[DD-PBE0 on HSE06 geometries] corundum (aluminum oxide), Ge_Al-V_Al associate, charge +1, spin 3/2, about C3 symmetry, nucleus: Al with 6 O at 1.84 to 1.99 Å, 1.87 Å from the atom with the most spin, mean of 3 alike (remark: a state with opposed spins is lower; the ground state is unsure; the isotropic part lacks core polarization): isotropic ²⁷Al HFCC = -6.70 MHz, ²⁷Al dipolar hyperfine coupling b (A∥ = a_iso + 2b) = 0.44 MHz
[PBEsol on HSE06 geometries] aluminum nitride (AlN), C_i defect, charge +1, spin 1/2, about Cs symmetry, nucleus: Al with 4 N at 1.85 to 1.91 Å, 1.91 Å from the atom with the most spin (remark: the isotropic part lacks core polarization): isotropic ²⁷Al HFCC = -2.92 MHz, ²⁷Al dipolar hyperfine coupling b (A∥ = a_iso + 2b) = -0.80 MHz
[r2SCAN on HSE06 geometries] β-silicon nitride, Al_Si-C_N associate, charge +1, spin 1/2, on the N site with 3 Si at a mean 1.73 Å, about C1 symmetry, nucleus: Al with 3 N at 1.78 to 1.79 Å and 1 C at 2.26 Å, part of the defect, 2.26 Å from the atom with the most spin (remark: the isotropic part lacks core polarization): isotropic ²⁷Al HFCC = 11.3 MHz, ²⁷Al dipolar hyperfine coupling b (A∥ = a_iso + 2b) = 9.10 MHz
[DD-PBE0 on HSE06 geometries] silicon (Si), Al_Si-V_Si associate, charge 0, spin 1/2, about C2h symmetry, nucleus: Al with 6 Si at 2.75 to 2.80 Å, part of the defect, 2.75 Å from the atom with the most spin (remark: sensitive to the k-mesh; the isotropic part lacks core polarization): isotropic ²⁷Al HFCC = -54.0 MHz, ²⁷Al dipolar hyperfine coupling b (A∥ = a_iso + 2b) = -0.60 MHz
[HSE06] bixbyite indium(III) oxide in Ia-3, #206, Al_In defect, charge +1, spin 1/2, on the In site with 6 O at a mean 2.19 Å, about C2 symmetry, nucleus: Al with 6 O at 1.93 to 2.00 Å, part of the defect, 1.93 Å from the atom with the most spin (remark: the isotropic part lacks core polarization): isotropic ²⁷Al HFCC = -30.8 MHz, ²⁷Al dipolar hyperfine coupling b (A∥ = a_iso + 2b) = -0.53 MHz